crystal	system	theory	remark	result
amorphous HfO2 with 6.7 OH per nm²	tetrakis(dimethylamido)hafnium adsorbed on a full inhibitor layer of FC6H4NH2 (bound by FC6H4NH2 + OH* → C6H5NF* + H2O; 3.3 per nm²), 1.19 nm² cell	r2SCAN+rVV10	not checked against measurements; one patch of a glass that a learned potential made	adsorption energy of the intact molecule, negative when bound -0.86 eV
non-crystalline SiO2 with 4.1 surface OH groups per square nanometer	HfCl4 adsorbed on a full inhibitor layer of (tert-butyl)(dimethylamino)dimethylsilane (bound by SiMe2(tBu)(NMe2) + H* → SiC6H15* + C2H7N; 2.1 per nm²), 1.45 nm² cell	r2SCAN+rVV10	one patch of a glass that a learned potential made; the slab has a lower form	shortest adsorbate–surface Hf–O distance (Hf of the adsorbate, O of the surface) 2.37 Å; h(Hf) of the precursor above the uppermost heavy atom of the unperturbed layer -1.5 Å; Bader charge of the adsorbate -0.04 e
bare W(110) surface	MoCl5 adsorbed on a full inhibitor layer of benzenethiol (bound by PhSH → C6H5S* + ½ H2; 2.0 per nm²), less one molecule per cell,, 1.48 nm² cell	r2SCAN+rVV10	not checked against measurements	adsorption energy of the intact molecule, negative when bound -6.98 eV
bare Cu(111) surface	reaction HfCp(NMe2)3 → C11H22HfN3* + H* (by C-H scission; HfCp(NMe2)3 = (cyclopentadienyl)tris(dimethylamido)hafnium) at a full inhibitor layer of thiophene (bound by thiophene → C4H3S* + ½ H2; 4.7 per nm²), less one molecule per cell,, 1.48 nm² cell, gas at 10 Pa	transition-state theory on optB88-vdW//r2SCAN+rVV10	not checked against measurements; with estimated vibrations	Arrhenius activation energy for reaction from the adsorbed state (250 °C) 0.78 eV; log10 of the first-order rate constant for reaction of the adsorbed species, in s⁻¹, at 250 °C 5.3; lg of the reactive collision probability at the surface at 250 °C -6.1